## OH-covered bixbyite In$_2$O$_3$(111), bridging OH site density 3.4 per nm², reaction OH* + NH3 → NH2* + H2O (surface group's replacement), 1.78 nm² cell
transition-state theory on ωB97M-V//r2SCAN+rVV10 results
remark: not checked against measurements; the barrier may be largely the molecule's release from another site; the products lie above the transition state
log10[k(400 °C)/s⁻¹], starting from the adsorbed state: 5.3

## hydrogen-passivated Si(100)-2×1 surface with one H bonded to each dimer Si atom, reaction Si-H* + Sn(iPr)(NMe2)3 → Si-Sn(iPr)(NMe2)2* + HNMe2 (ligand exchange on a hydrogen-ended surface), 1.18 nm² cell
transition-state theory on r2SCAN+rVV10 results
remark: not checked against measurements
base-10 log of the elementary-step rate constant, in s⁻¹, from the adsorbed initial state at 100 °C: 8.4
base-10 log of the elementary-step rate constant, in s⁻¹, from the adsorbed initial state at 200 °C: 9.3
base-10 log of the elementary-step rate constant, in s⁻¹, from the adsorbed initial state at 300 °C: 9.9
base-10 log of the elementary-step rate constant, in s⁻¹, from the adsorbed initial state at 400 °C: 10.3

## SiO$_2$(101) (α-cristobalite) with 4.9 F nm⁻², ligand transfer F* + Al(C2H5)3 → C2H5* + AlF(C2H5)2, which hands C2H5 to a top Si atom (originally bonded to 3 O and 1 F), 1.63 nm² cell
transition-state theory on r2SCAN+rVV10 results
remark: this method missed its lab check on barriers; a higher saddle may lie on the way
log10 of the kinetic constant in s⁻¹ for the adsorbed molecule passing over the barrier at 150 °C: 2.9
log10 of the kinetic constant in s⁻¹ for the adsorbed molecule passing over the barrier at 250 °C: 4.5
log10 of the kinetic constant in s⁻¹ for the adsorbed molecule passing over the barrier at 350 °C: 5.7

## β-phase Si$_3$N$_4$ (0001) surface functionalized with fluorine at 6.0 atoms/nm² and NH at 6.0 groups/nm², etch step (*N)2SiF2 + HF(g) + HF(g) → (*N)SiF3 + *NH + HF(g) (HF breaking the Si-N back bond, with a second HF as the proton's relay; once the site has reacted with 1 HF; the site also has a dative bond to *NH2), 1.50 nm² cell
transition-state theory on RPBE//r2SCAN+rVV10 results
remark: r2SCAN+rVV10 missed its lab check on barriers; a higher saddle may lie on the way; a lower path may exist
log base 10 of the per-second reaction rate constant of the adsorbed species at 25 °C: -25.7
log base 10 of the per-second reaction rate constant of the adsorbed species at 250 °C: -9.6
log base 10 of the per-second reaction rate constant of the adsorbed species at 600 °C: -1.1

## H-passivated Ge(100)-(2×1), each dimer atom bonded to one H, reaction Ge-H* + GaMe3 → Ge-Me* + GaHMe2 (ligand's swap with surface hydrogen), 1.28 nm² cell
transition-state theory on HSE06-D3(BJ)//r2SCAN+rVV10 results
remark: not checked against measurements
log10[k(300 °C)/s⁻¹], starting from the adsorbed state: 1.3
log10[k(400 °C)/s⁻¹], starting from the adsorbed state: 2.9

## monoclinic-phase HfO$_2$($\bar{1}$11) with no adsorbates, reaction SiCl3* → SiCl2* + Cl* (further dissociation; following Si2Cl6 → SiCl3* + SiCl3*; the grafted Si is bonded to one O of the surface; SiCl3 = trichlorosilyl), 1.31 nm² cell
transition-state theory on ωB97M-V//r2SCAN+rVV10 results
remark: not checked against measurements
lg(k/s⁻¹) at 100 °C: 0.8
lg(k/s⁻¹) at 200 °C: 3.2
lg(k/s⁻¹) at 300 °C: 4.7
lg(k/s⁻¹) at 400 °C: 5.8

## hydroxylated hexagonal La$_2$O$_3$(0001) at a coverage of 10.0 OH per nm², reaction O-H* + O-ZrCl3* → (O)2ZrCl2* + HCl (later ligand exchange; following O-H* + ZrCl4 → O-ZrCl3* + HCl; the grafted Zr is bonded to one O and two OH of the surface), 1.20 nm² cell
transition-state theory on rev-vdW-DF2//r2SCAN+rVV10 results
remark: r2SCAN+rVV10 missed its lab check on barriers; a lower path may exist; may be largely strain; other bonds change too; the products lie above the transition state
lg(k/s⁻¹) at 100 °C: -8.1
lg(k/s⁻¹) at 200 °C: -3.6
lg(k/s⁻¹) at 300 °C: -0.6
lg(k/s⁻¹) at 400 °C: 1.6

## hydroxylated α-Al2O3(0001), with 15.3 bridging OH per nm², reaction O-H* + B(OEt)3 → O-B(OEt)2* + EtOH (first ligand exchange), 1.37 nm² cell
transition-state theory on r2SCAN+rVV10 results
remark: this method missed its lab check on barriers; the products lie above the transition state
base-10 log of the elementary-step rate constant, in s⁻¹, from the adsorbed initial state at 100 °C: 6.7
base-10 log of the elementary-step rate constant, in s⁻¹, from the adsorbed initial state at 200 °C: 8.0
base-10 log of the elementary-step rate constant, in s⁻¹, from the adsorbed initial state at 300 °C: 8.8
base-10 log of the elementary-step rate constant, in s⁻¹, from the adsorbed initial state at 400 °C: 9.4